Calculated properties

compound & system & theory & remark & result \\
\hline
cobalt-doped ZrO2 in the polar Pca2_1 phase, Co on 6.25% of cation sites with compensating V_O on 3.12% of O sites & relaxed lattice parameters and positions (zero stress), one Zr30Co2O62 SQS, no configurational averaging & PBEsol & not checked against measurements & ε_∞ (mean) 5.54 \\
MeSO3H adsorbed on amorphous SiO2 with 4.1 F per nm² & undissociated, 0.69 molecules/nm² & HSE06-D3//r2SCAN+rVV10 & not checked against measurements; one small patch, and a learned potential made the glass; the surface is metastable, as it has a lower form & adsorption energy E_ads (negative = exothermic) -0.72 eV \\